Calculated properties

Q: What does r2SCAN give for NaPbP3O9 in P-1, #2?
A: The hole effective mass at 21° from the normal to the ac plane is 2.2 m_0, the hole effective mass at 10 degrees from the direction perpendicular to the bc plane is 5.7 m_0 and the effective hole mass along a direction tilted 18° from the c axis is 11 m_0.

Q: What does r2SCAN give for SrScPt in P4/nmm, #129?
A: The incompressibility is 42 GPa.